{"formula": "decomposition step of surface-bound cyclic CH(O)CHCHCHCHCH to cyclic CCHCH(O)CHCHCH plus adsorbed H on Mo(321)", "xc": "optB88-vdW//rev-vdW-DF2", "remark": "the same calculation in rev-vdW-DF2 missed its lab check", "activation energy (E_a) relative to the adsorbed reactant state [eV]": 1.24}
{"formula": "the reaction Ru(hfac)(CO)2* → Ru(CO)2* + hfac* on Ru(0001)", "case": "hfac: hexafluoroacetylacetonate", "xc": "RPBE//rev-vdW-DF2", "remark": "the saddle has no imaginary mode on a rigid slab; the barrier may be too low, as DFT didn't follow the whole path", "activation energy (E_a) relative to the adsorbed reactant state [eV]": 0.54}
{"formula": "the reaction Al(iPr-amd)Cl* → Al(iPr-amd)* + Cl* on Al/Ni-terminated NiAl(110)", "case": "iPr-amd: N,N'-diisopropylacetamidinate", "xc": "optB88-vdW//rev-vdW-DF2", "remark": "the same calculation in rev-vdW-DF2 missed its lab check; the top lies below the separated reactants or products", "activation energy (E_a) relative to the adsorbed reactant state [eV]": 0.41}
{"formula": "dissociation of Ir(CH₃NC(CH₃)NCH₂)(CO)₂* into Ir(CO)₂* and CH₃NC(CH₃)NCH₂* on Al/Ir-terminated IrAl(110)", "xc": "rev-vdW-DF2", "remark": "this method missed its lab check", "activation energy (E_a) relative to the adsorbed reactant state [eV]": 0.48}
{"formula": "CH₃CCH(a) → CH₃CC(a) + H(a) on RhAl(110)-Al/Rh", "xc": "rev-vdW-DF2", "remark": "this method missed its lab check", "activation energy (E_a) relative to the adsorbed reactant state [eV]": 1.35, "transition-state energy relative to the gas-phase reactant [eV]": -0.97}
{"formula": "the reaction cyclo[CCCH2CHCCHCH2CH]* → cyclo[CCCH2CHCCCH2CH]* + H* on Ir(111)", "xc": "optB88-vdW//rev-vdW-DF2", "remark": "the same calculation in rev-vdW-DF2 missed its lab check", "activation energy (E_a) relative to the adsorbed reactant state [eV]": 0.70}
{"formula": "CH₃Cl* → CH₃* + Cl* step on the Si-terminated IrSi(011) slab (axes b < a < c)", "xc": "r2SCAN+rVV10//rev-vdW-DF2", "remark": "the same calculation in rev-vdW-DF2 missed its lab check", "activation energy (E_a) relative to the adsorbed reactant state [eV]": 0.73, "transition-state energy relative to the gas-phase reactant [eV]": 0.13}
{"formula": "SiHCl₂* ⟶ SiCl₂* + H* at the Si-terminated (011) facet of RhSi (MnP structure type, lattice constants b < a < c)", "xc": "RPBE//rev-vdW-DF2", "activation energy (E_a) relative to the adsorbed reactant state [eV]": 0.33}